Q: What does HISS give for interstitial O in loosely packed, low-density amorphous InGaZnO4 (5.53 g/cm³) (site geometry at q = 0: peroxide, O(1)–Zn 1.96 Å, O(1)–In 2.13 Å, O(2)–In 2.18, 2.24, 2.33 Å) (remark: a learned potential made the glass; not checked against measurements, and a related check on crystals missed; a single hole may be bound too weakly; one site in one model; includes a lasting rearrangement of the glass)?
A: The transition level below conduction band (0/-1) is -0.06 eV, the transition level below conduction band (-1/-2) is 2.00 eV, the transition level above valence band (0/-1) is 3.50 eV and the transition level above valence band (-1/-2) is 1.45 eV.